| Compound | Symmetry | System | Method | Remark | Result |
|---|---|---|---|---|---|
| CrMoO6 | Pm | on the lattice of WMoO6 | HSE | doubtful | theoretical E_gap 1.79 eV |
| trigonal ordered HfSe0.5Te1.5 | #156 | - | r2SCAN+rVV10 | - | cell volume per atom 29.6 Å³/atom |
| Ti3Al5 | Pmmm | -2% uniaxial strain along [100] | GGA-PBEsol | - | first-shell Al bond distance (max.) 2.944 Å; mean transverse normal strain 0.618 % |
| ordered Hf0.5Zr0.5Se2 | - | 2D sheet, +3% uniaxial strain along a shortest lattice vector, other dimensions held | LDA | - | ionization potential (IP) 5.73 eV |
| rhombohedral GeMg2O6Ti | #146 | +1.6% uniaxial strain along [0001] | SCAN | - | theoretical E_gap 3.69 eV |
| MoReSe4 | P-6m2 | - | PBE+D3(BJ) | - | unit-cell edge length a 3.265 Å; lattice constant c 12.63 Å; density ρ 8.518 g/cc; mean nearest-neighbour distance 2.527 Å |
| orthorhombic GeIn2S2Te2 | #44 | on the lattice of GeSb2S2Te2 | r²SCAN | - | density of electronic states g(E) within roughly 0.2 eV on either side of the Fermi level 0.265 states/eV per atom |
| Y2Sc2InN5 | Cm | - | LAK | - | theoretical E_gap 1.61 eV |
| rhombohedral Ba2LaO6Ta | #148 | - | PW91 | doubtful | conduction-band effective mass 0.88 m₀ |
| rhombohedral BaMnO3 | #160 | +4.5% biaxial strain in the (0001) plane, other dimensions held | PET-OMat-S (machine-learned potential) | - | ΔE vs. the undeformed cell 36.90 meV per atom; avg. in-plane stress (+ = tension) 8.556 GPa |
| rhombohedral AgFLuP | #160 | - | PET-MAD-S 1.6+D3(BJ) (machine-learned potential) | without LO-TO splitting | highest Γ-point phonon frequency 322 1/cm |
| rhombohedral O8Si3Zr | #160 | at 2 GPa | rigid-ion Morse (force field) | - | cell volume per atom 20.1 Å³/atom |
| orthorhombic KLaO6Zr2 | #25 | at 6 GPa | GGA-PBEsol | - | cell volume per atom 13.4 Å³/atom |
| orthorhombic BaO6SrZr2 | #38 | - | rigid-ion Morse (force field) | doubtful | bulk elastic modulus 181 GPa |
| In4GaAlP6 | Cm | -1.5% uniaxial strain along [100] | GGA-PBE | - | conduction-band effective mass 0.08 m₀ |
| monoclinic O12ReW3 | #8 | at 5 GPa | r²SCAN | doubtful | lattice constant c 3.787 Å; mean nearest-neighbour distance 1.822 Å |